TASK predicts that V_O+N near the SiO2-on-Si(001) interface (model 3) (1.8 Å from interface 1 on the amorphous SiO2 side) (remark: one site in one model; includes a wider rearrangement of the stack; the defect moves or rebonds away from this site; its depth differs with its charge; the same calculation in HSE06 missed its lab check) has an E_t − E_v (+1/0), Si of 0.19 eV and an E_t − E_v (0/-1), Si of 0.62 eV.